Computed values

Task: estimate the DFT-HSE06 result for an interstitial H atom in indium gallium arsenide InGa7As8 in F-43m.
Answer: transition level ε(1+/1−) measured from the VBM 0.86 eV and transition level ε(1+/1−) measured down from the CBM 0.19 eV

Task: estimate the DFT-r2SCAN result for Mg incorporated on the Zr sublattice paired with N incorporated on the O sublattice in baddeleyite (zirconia) (remark: Mg_Zr–N_O(+5) has rearranged away from the named sites; Mg_Zr–N_O(+5) may not be converged).
Answer: pair binding energy (positive if bound) for Mg(Zr)^× + N(O)^••••• ⇌ (Mg(Zr)-N(O))^••••• 2.97 eV

Task: estimate the r²SCAN with HSE06 band edges result for a Ga vacancy defect in Ag2CdZn3Ga2S8 in P1 (site 1a at 0.49 0.34 1.0, in the growth that favours it most).
Answer: formation energy at the VBM for charge state -3 7.27 eV

Q: What does DFT-r2SCAN give for F incorporated on the O sublattice paired with Sr incorporated on the Hf sublattice in monoclinic hafnium oxide in P21/c?
A: The lowest obtained energy ΔE_min at 4.87 Å defect spacing and charge -1, measured from the closest-pair configuration is 0.68 eV and the lowest obtained energy ΔE_min at 4.98 Å defect spacing and charge -1, measured from the closest-pair configuration is 0.66 eV.

Q: What does r²SCAN with HSE06 band edges give for an As antisite on the Zn site in alpha-BaZn2As2 in Pnma (site 4c at 0.05 0.25 0.62)?
A: The unpaired electron count at charge +1 is 0.00, the unpaired electron count at charge 0 is 1 and the unpaired electron count at charge -1 is 0.00.

Q: What does r²SCAN+rVV10 give for the (1 0 -1) surface of C24H28B2CaN16O2 in P-1 (H termination above H and HN)?
A: The average surface stress (fxx + fyy)/2 (positive in tension) is 0.1 N/m.

Q: What does r²SCAN+rVV10 give for the (0001) surface of rucklidgeite (PbBi2Te4) (Te termination above Bi)?
A: The γ_surf is 0.15 J m⁻².

Q: What does DFT-r2SCAN give for the (1 0 0) surface of barium aluminum oxide BaAl4O7 in Pnma (2 O termination above BaAl2O, from the bulk band edges)?
A: The ionization potential (IP) is 8.59 eV.